As measured, undoped SnS2 (P-3m1) has a band gap of 2.28 eV (single crystal, 300 K, indirect, XPS and IPES). r²SCAN predicts that Ru substituting for Sn in 2H-SnS2 (space group P-3m1) (1 in 9) has a computed widest band gap in the vicinity of the Fermi level of 1.008 eV and a computed gap between the highest occupied and lowest unoccupied levels of 0.000 eV.
PBE0 gives a substitutional selenium impurity at the oxygen site (SeO) (site 2 of 3) in Na2 O6 Si2 Zn1 (space group Fdd2) (1 out of 24) a computed widest band gap in the vicinity of the Fermi level of 5.207 eV and a computed gap between the highest occupied and lowest unoccupied levels of 5.207 eV.